Si7Ge3CSn3 (Cm) / PBE / mean Ge–neighbor distance (4 nearest neighbors) 2.435 Å / mean C–neighbor distance (4 nearest neighbors) 2.163 Å
HfSSe (P-3m1) / HSE03 / calculated lowest direct band-gap energy E_dir 2.116 eV
ordered CuGa0.5Al0.5O2 (Pnnm) / PBE / mean atomic volume 10.8 A^3/atom
TiTaAlC (P-3m1), V(Ta)^0 center, 32-atom cell, chemical potentials of the pure elements / PBE (remark: doubtful: it includes the strain energy of another functional's geometry) / E_form 3.80 eV
α-PbO2-type GeO2 (Pbcn), V(O)^0 center, 24-atom host supercell / PBE+D3 / calculated largest E_g near the Fermi energy 1.515 eV / calculated energy gap between occupied and unoccupied states 1.515 eV [lab value: undoped GeO2 (rutile, P42/mnm): optical gap 5.35 eV (direct-allowed transition)]
TaGe2 (P6222) / PBE / electronic DOS in a window of about ±0.4 eV centered on the Fermi energy 0.325 states/eV per atom
Sb2Se2Te (R3m), free-standing 2D crystal, 1 ML / HSE06 (remark: doubtful) / electron affinity χ 4.70 eV
(11-20) NaYS2 surface (R-3m), 9.8 Å thick film / rSCAN / calculated lowest direct band-gap energy E_dir 2.222 eV
(1 1 1) Mn3Ge surface (Pm-3m), 6.2 Å thick film / WC / electronic DOS in a window of about ±0.2 eV centered on the Fermi energy 1.316 states/eV per atom / DOS spin polarization near E_F -11.31 % / largest on-site spin moment 2.183 μB
GaAlAs2 (Cm), (010) surface, 10.1 Å film / PET-OMat-S (machine-learned potential) / surface energy σ 0.64 J/m²
Ta3Te2S4, sheet / PET-MAD-S 1.6 (machine-learned potential) (remark: doubtful: the cell and its end members may not have kept one structure) / mixing energy relative to isostructural TaS2 and TaTe2 sheets -11.00 meV atom⁻¹
ordered Sn0.5Ge0.5 (P63mc) / PBE+D3(BJ) (remark: doubtful) / electronic DOS in a window of about ±0.2 eV centered on the Fermi energy 0.035 states/eV per atom
(1 1 0) beta-SiC surface, d_slab = 12.4 Å, hydrogen termination / PBE / valence band maximum below the vacuum level 5.06 eV
Ni3S4 (I41/amd), neutral Ni-on-S antisite, 28-atom cell, S-rich / r2SCAN (remark: doubtful: it includes the strain energy of another functional's geometry) / E_form 3.33 eV
ordered AlSe0.5S0.5, P(Se) center in a sheet, 1 in every 9 substituted / PBE / valence band maximum below the vacuum level 5.58 eV
SnSi2 (P3m1), Sn(Si)^0 center (next to 1 Si and 3 Sn), in the silicon-rich limit, using a cell of 24 atoms / MACE-MPA-0 (machine-learned potential) / E_form -0.11 eV